Crystal; System; Functional; Remark; Adsorption energy, defined as E(adsorbate/surface) − E(surface) − E(free adsorbate) [eV]
SiH2Cl2 adsorbed on Si(100)-(2×1) with one NH2 and one H per dimer, all NH2 on the same side of the row; not dissociated, surface concentration 0.85E14 cm-2; ωB97M-V//r²SCAN+rVV10; "not checked against measurements; at best metastable, as a reacted form is lower in r2SCAN+rVV10"; -0.55